scheelite-type HfSiO4 (I41/a), (101) surface, ending in HfO over O by r2SCAN -> theoretical energy gap at the surface 4.38 eV
SrS (Pm-3m) by r2SCAN -> distance to the convex hull 302 meV/atom, energy of cohesion 4.54 eV/atom, ρ$_{calc}$ 4.08 g/cc [experiment: SrS (Fm-3m): cohesive energy = 910 kJ/mol, or 4.72 eV per atom (heats of formation); SrS (cubic, Fm-3m): density = 3.7 g/cm³ (288 K)]
Zn$_4$BeS$_5$ (I-4m2), interstitial sulfur by HSE06 -> E(-1/-2) - E$_{VBM}$ 3.18 eV, E$_{CBM}$ - E(-1/-2) 0.58 eV
ScZr6In (P4/mmm), (101) surface, ending in half a plane of Zr over ZrIn and, on the other side, ending in half a plane of Zr over ScZr by r2SCAN -> mean specific surface energy 1.76 J/m^2, tensile surface stress averaged over both faces and all in-plane directions 1.5 N/m
Li$_5$La$_5$Si$_4$N$_{12}$ (P-4b2), substitutional chromium impurity at the lithium site, 2c site (0, 0.5, 0) by r²SCAN with HSE06 band edges -> emission bandwidth at room temperature for electron capture by a center of charge +2 0.56 eV
Tl2Sn2S3 (C2/c), (110) surface, ending in Tl over S, from the bulk band edges by r²SCAN+rVV10 -> conduction band minimum below the vacuum level 3.65 eV
SrHfSb$_2$ (R-3m), (10-11)-oriented surface, top layer Sb, then Hf by r²SCAN+rVV10 -> workfunction 4.82 eV
AlN (P4$_2$/mnm), aluminum monovacancy by r²SCAN with HSE06 band edges -> E(-2/-3) - E$_{VBM}$ 3.48 eV, E$_{CBM}$ - E(-2/-3) 1.72 eV
CaLa$_2$PtO$_6$ (P2$_1$/c), (010)-oriented surface, top layer O, then O and La by r2SCAN -> energy of the lowest unoccupied surface state below the CBM 1.76 eV, average surface stress (f$_{xx}$ + f$_{yy}$)/2 (positive in tension) 0.3 N/m
ZnV$_3$O$_8$ (Iba2), (010)-oriented surface, top layer half a layer of O, then half a layer of O and O by r²SCAN+U -> displacement of surface oxygen atoms away from the middle of the slab 0.04 Å
SrLaInO4 (Pca21), Y on Sr's site by r²SCAN with HSE06 band edges -> E(+1/-1) - E$_{VBM}$ 4.10 eV, E$_{CBM}$ - E(+1/-1) 0.21 eV
CuP$_2$Se (Pbca), substitutional nitrogen impurity at the selenium site by HSE06 -> acceptor ionization energy (0/-1) 0.64 eV, E$_{CBM}$ - E(0/-1) 0.82 eV